DFT results

Task: estimate the DFT-r2SCAN result for an In atom (bonded to 5 O and 1 H; to 5 O without the defect; 1.99 Å from the defect) at an O vacancy with one H 3.5 Å away (charge -1; as H on metal; the missing O was bonded to 2 In and 1 Ga; the metals nearest to the vacant site are In at 1.7 Å, In at 1.8 Å, In at 2.1 Å, In at 3.0 Å and In at 3.6 Å) in amorphous In-Ga-Zn oxide (In:Ga:Zn = 4:1:1) (remark: not checked against measurements; a learned potential made the glass; it may ionize in a larger cell; metals trap two of the electrons, and in HSE06 such forms are almost never as stable as charge +1; without the cell's charged background, about 0.2 eV higher per unit of positive charge; with the core hole its sign may differ).
Answer: initial-state In 1s binding-energy shift (relative to its element's mean in the defect-free film) -0.12 eV and initial-state In 1s binding-energy shift (relative to the same atom without the defect) 0.05 eV

Q: What does DFT-r2SCAN give for an In atom (bonded to 5 O; 3.81 Å from the defect) at an O vacancy holding two H (charge 0; as two H on metals; the missing O was bonded to 3 In and 1 Zn; nearest metals Zn at 1.9 Å, In at 2.1 Å, In at 2.2 Å, In at 2.8 Å and In at 3.0 Å) in a-InZnO (In:Zn = 1:1) (remark: not checked against measurements; a learned potential made the glass; with the core hole its sign may differ)?
A: The initial-state In 1s binding-energy shift (relative to its element's mean in the defect-free film) is 0.08 eV and the initial-state In 1s binding-energy shift (relative to the same atom without the defect) is 0.08 eV.

Q: What does DFT-r2SCAN give for an In atom (bonded to 6 O; 3.69 Å from the defect) at interstitial H (charge -1; as H on metal; nearest metals Zn at 1.9 Å, In at 2.0 Å, Zn at 2.1 Å, Zn at 2.8 Å and In at 3.3 Å) in a-InZnO (In:Zn = 2:1) (remark: not checked against measurements; a learned potential made the glass; usually not the lowest form at this charge; without the cell's charged background, about 0.2 eV higher per unit of positive charge; with the core hole its sign may differ)?
A: The initial-state In 1s binding-energy shift (relative to its element's mean in the defect-free film) is -0.08 eV and the initial-state In 1s binding-energy shift (relative to the same atom without the defect) is -0.12 eV.

Task: estimate the DFT-r2SCAN result for an In atom (bonded to 5 O; 2.84 Å from the defect) at interstitial H (charge +1; as a hydroxyl; nearest metals Zn at 2.5 Å, In at 2.7 Å, In at 2.8 Å, In at 2.8 Å and In at 3.4 Å) in amorphous 10:1:1 indium-gallium-zinc oxide (remark: not checked against measurements; a learned potential made the glass; without the cell's charged background, about 0.2 eV higher per unit of positive charge; with the core hole its sign may differ).
Answer: initial-state In 1s binding-energy shift (relative to its element's mean in the defect-free film) -0.01 eV and initial-state In 1s binding-energy shift (relative to the same atom without the defect) -0.06 eV

Q: What does DFT-r2SCAN give for an In atom (with a share of the trapped electrons; neighbours O at 2.20, 2.22, 2.26, 2.30 and 2.43 Å; nearest metal Ga at 2.76 Å; 2.92 Å from the defect) at interstitial H (charge -1; as a hydroxyl; nearest metals Ga at 2.4 Å, Zn at 2.4 Å, Ga at 2.5 Å, Ga at 2.5 Å and In at 2.8 Å) in amorphous 1:4:1 indium-gallium-zinc oxide (remark: not checked against measurements; a learned potential made the glass; metals trap two of the electrons, and in HSE06 such forms are almost never as stable as charge +1; without the cell's charged background, about 0.2 eV higher per unit of positive charge; with the core hole its sign may differ)?
A: The initial-state In 1s binding-energy shift (relative to its element's mean in the defect-free film) is 0.18 eV and the initial-state In 1s binding-energy shift (relative to the same atom without the defect) is 0.26 eV.

Q: What does DFT-r2SCAN give for an In atom (bonded to 6 O; 2.97 Å from the defect) at interstitial H (charge -1; as a hydroxyl; nearest metals Zn at 2.4 Å, In at 2.6 Å, In at 2.9 Å, In at 3.0 Å and In at 3.0 Å) in a-InZnO (In:Zn = 5:1) (remark: not checked against measurements; a learned potential made the glass; the structure isn't a minimum in HSE06; it may ionize in a larger cell; metals trap two of the electrons, and in HSE06 such forms are almost never as stable as charge +1; includes a lasting rearrangement of the glass; without the cell's charged background, about 0.2 eV higher per unit of positive charge; with the core hole its sign may differ)?
A: The initial-state In 1s binding-energy shift (relative to its element's mean in the defect-free film) is 0.06 eV and the initial-state In 1s binding-energy shift (relative to the same atom without the defect) is -0.04 eV.

Task: estimate the DFT-r2SCAN result for an In atom (bonded to 5 O; 3.78 Å from the defect) at interstitial H (charge -1; as H on metal; nearest metals In at 1.7 Å, Ga at 2.7 Å, In at 2.8 Å, Ga at 2.8 Å and Ga at 3.4 Å) in a-InGaO (In:Ga = 1:1) (remark: not checked against measurements; a learned potential made the glass; usually not the lowest form at this charge; without the cell's charged background, about 0.2 eV higher per unit of positive charge; with the core hole its sign may differ).
Answer: initial-state In 1s binding-energy shift (relative to its element's mean in the defect-free film) 0.22 eV and initial-state In 1s binding-energy shift (relative to the same atom without the defect) 0.04 eV

Q: What does DFT-r2SCAN give for an In atom (bonded to 5 O and 1 H; to 6 O without the defect; 2.17 Å from the defect) at an O vacancy holding one H (charge +1; as H on metal; the missing O was bonded to 1 In, 1 Ga and 1 Zn; nearest metals Ga at 1.9 Å, Zn at 1.9 Å, In at 2.2 Å, Ga at 3.5 Å and Ga at 3.5 Å) in amorphous InGaZnO₄ generated with a cooling rate of 3 K/ps (remark: not checked against measurements; a learned potential made the glass; without the cell's charged background, about 0.2 eV higher per unit of positive charge; with the core hole its sign may differ)?
A: The initial-state In 1s binding-energy shift (relative to its element's mean in the defect-free film) is 0.56 eV and the initial-state In 1s binding-energy shift (relative to the same atom without the defect) is 0.44 eV.

Task: estimate the DFT-r2SCAN result for an In atom (neighbours O at 2.10, 2.17, 2.18, 2.18 and 2.26 Å; nearest metal In at 3.27 Å) in amorphous 3:1:1 indium-gallium-zinc oxide (sample 8, generated by quenching, no defect introduced) (remark: not checked against measurements; a learned potential made the glass).
Answer: initial-state In 1s binding-energy shift (relative to its element's mean in the defect-free film) 0.50 eV

Q: What does DFT-r2SCAN give for an In atom (with a share of the trapped electrons; neighbours O at 2.12, 2.28, 2.34, 2.38 and 2.43 Å; nearest metal Zn at 2.77 Å; 2.74 Å from the defect) at interstitial H (charge -1; as a hydroxyl; nearest metals Zn at 2.5 Å, In at 2.5 Å, Zn at 2.5 Å, Zn at 2.6 Å and In at 2.7 Å) in amorphous 2:1:3 indium-gallium-zinc oxide (remark: not checked against measurements; a learned potential made the glass; it may ionize in a larger cell; metals trap two of the electrons, and in HSE06 such forms are almost never as stable as charge +1; without the cell's charged background, about 0.2 eV higher per unit of positive charge; with the core hole its sign may differ)?
A: The initial-state In 1s binding-energy shift (relative to its element's mean in the defect-free film) is 0.00 eV and the initial-state In 1s binding-energy shift (relative to the same atom without the defect) is 0.18 eV.

Task: estimate the DFT-r2SCAN result for an In atom (with a share of the trapped electrons; neighbours O at 2.14, 2.19, 2.22 and 2.32 Å; nearest metal In at 2.96 Å; 2.68 Å from the defect) at interstitial H (charge -1; as a hydroxyl; nearest metals Ga at 2.4 Å, In at 2.6 Å, In at 2.7 Å, In at 2.8 Å and In at 2.9 Å) in a-InGaO (In:Ga = 3:1) (remark: not checked against measurements; a learned potential made the glass; metals trap two of the electrons, and in HSE06 such forms are almost never as stable as charge +1; includes a lasting rearrangement of the glass; without the cell's charged background, about 0.2 eV higher per unit of positive charge; with the core hole its sign may differ).
Answer: initial-state In 1s binding-energy shift (relative to its element's mean in the defect-free film) 0.30 eV and initial-state In 1s binding-energy shift (relative to the same atom without the defect) 0.69 eV

Q: What does DFT-r2SCAN give for an In atom (bonded to 5 O; 3.84 Å from the defect) at interstitial H (charge -1; as H on metal; nearest metals In at 1.7 Å, In at 2.2 Å, In at 2.6 Å, In at 2.8 Å and In at 2.9 Å) in am-In₂O₃ (remark: not checked against measurements; a learned potential made the glass; usually not the lowest form at this charge; without the cell's charged background, about 0.2 eV higher per unit of positive charge; with the core hole its sign may differ)?
A: The initial-state In 1s binding-energy shift (relative to its element's mean in the defect-free film) is -0.07 eV and the initial-state In 1s binding-energy shift (relative to the same atom without the defect) is -0.31 eV.

Q: What does DFT-r2SCAN give for an In atom (bonded to 4 O; 2.79 Å from the defect) at interstitial H (charge +1; as a hydroxyl; nearest metals Zn at 2.5 Å, Ga at 2.7 Å, In at 2.8 Å, Zn at 3.0 Å and Zn at 3.1 Å) in amorphous 1:3:6 indium-gallium-zinc oxide (remark: not checked against measurements; a learned potential made the glass; without the cell's charged background, about 0.2 eV higher per unit of positive charge; with the core hole its sign may differ)?
A: The initial-state In 1s binding-energy shift (relative to its element's mean in the defect-free film) is 0.57 eV and the initial-state In 1s binding-energy shift (relative to the same atom without the defect) is 0.29 eV.

Q: What does DFT-r2SCAN give for an In atom (bonded to 5 O; 3.02 Å from the defect) at an O vacancy holding one H (charge +1; as H on metal; the missing O was bonded to 1 In and 2 Ga; nearest metals Ga at 1.6 Å, In at 2.5 Å, Ga at 2.8 Å, Ga at 2.8 Å and In at 3.2 Å) in amorphous In-Ga-Zn oxide (In:Ga:Zn = 2:3:1) (remark: not checked against measurements; a learned potential made the glass; includes a lasting rearrangement of the glass; without the cell's charged background, about 0.2 eV higher per unit of positive charge; with the core hole its sign may differ)?
A: The initial-state In 1s binding-energy shift (relative to its element's mean in the defect-free film) is 0.30 eV and the initial-state In 1s binding-energy shift (relative to the same atom without the defect) is 0.00 eV.

Task: estimate the DFT-r2SCAN result for an In atom (bonded to 5 O and 1 H; to 5 O without the defect; 1.85 Å from the defect) at interstitial H (charge -1; as H on metal; nearest metals Zn at 1.8 Å, In at 1.8 Å, In at 2.7 Å, Zn at 3.3 Å and Zn at 3.3 Å) in amorphous 3:2:1 indium-gallium-zinc oxide (remark: not checked against measurements; a learned potential made the glass; usually not the lowest form at this charge; without the cell's charged background, about 0.2 eV higher per unit of positive charge; with the core hole its sign may differ).
Answer: initial-state In 1s binding-energy shift (relative to its element's mean in the defect-free film) 0.12 eV and initial-state In 1s binding-energy shift (relative to the same atom without the defect) -0.20 eV

Task: estimate the DFT-r2SCAN result for an In atom (bonded to 5 O; 3.17 Å from the defect) at an O vacancy (charge 0; the missing O was bonded to 2 In and 1 Ga; nearest metals Ga at 1.5 Å, In at 1.9 Å, In at 2.4 Å, In at 3.2 Å and Ga at 3.3 Å) in a-InGaO (In:Ga = 2:1) (remark: not checked against measurements; a learned potential made the glass; with the core hole its sign may differ).
Answer: initial-state In 1s binding-energy shift (relative to its element's mean in the defect-free film) 0.28 eV and initial-state In 1s binding-energy shift (relative to the same atom without the defect) 0.02 eV